Computed values

α-cristobalite SiO2(101) with 4.9 NH2 per nm², band of the symmetric N-H stretch of hydrogen-bonded NH2 bonded to Si (one mode per cell) at the reacting site after the step N-H* + Hf(NEtMe)4 → N-Hf(NEtMe)3* + HNEtMe, 1.6 nm² cell | rev-vdW-DF2 (remark: not checked against measurements; one of several forms of this termination; the product may have lower forms) | infrared intensity (per cell, field normal to the surface) 64 km/mol
Si(001)-(2×1):Cl surface (termination intact outside the sites involved), band of the Si-Cl stretch of Cl bonded to Si (one mode per cell) at the reacting site after the step AsCl3(g) → AsCl2* + Cl* (at the two atoms of one dimer (bare Si and bare Si)), A_cell = 2.4 nm² | rev-vdW-DF2 (remark: not checked against measurements; the product may have lower forms) | infrared intensity (per cell, field normal to the surface) 7.0 km/mol
(2×1)-reconstructed Ge(100) surface with each dimer capped by one OH and one H and all OH on the same side of the row, band of the Ge-O stretch of OH bonded to Ge (2 modes per cell) at the reacting site after the step O-H* + SiMe3(NMe2) → O-SiMe3* + HNMe2, A_cell = 1.3 nm² | r²SCAN+rVV10 (remark: not checked against measurements; this method's intensities are noisy on Si and Ge, and weak ones by twofold or more; the product may have lower forms) | infrared intensity (per cell, field normal to the surface) 37 km/mol
hydroxylated alpha-Al2O3 (0001) carrying 15.3 × 10¹⁴ bridging OH/cm², band of the O-H stretch of OH bonded to two Al (the lower in wavenumber of 2 such; 2 modes per cell) at the reacting site before the step O-H* + Hf(MeCp)2Me(OMe) → O-Hf(MeCp)2(OMe)* + CH4, A_cell = 1.4 nm² | DFT-PBEsol (remark: not checked against measurements) | infrared intensity (per cell, field normal to the surface) 14 km/mol
β-Si3N4(0001) with 6.0 NH2 and 6.0 NH per nm², band of the symmetric N-H stretch of weakly hydrogen-bonded NH2 bonded to Si (2 modes per cell) at the reacting site before the step N-H* + SiMe2(NMe2)2 → N-SiMe2(NMe2)* + HNMe2, 1.5 nm² cell | DFT-PBEsol (remark: not checked against measurements; rough, from few k-points) | infrared intensity (per cell, summed over both in-plane directions) 490 km/mol
(10-10) surface of AlN with one NH2 group bonded to each outermost aluminum and one hydrogen atom to each outermost nitrogen, band of the antisymmetric N-H stretch of weakly hydrogen-bonded NH2 bonded to Al (4 modes per cell) at the reacting site before the step N-H* + Hf(NMe2)4 → N-Hf(NMe2)3* + HNMe2, A_cell = 0.9 nm² | r²SCAN+rVV10 (remark: not checked against measurements) | infrared intensity (per cell, field normal to the surface) 1.4 km/mol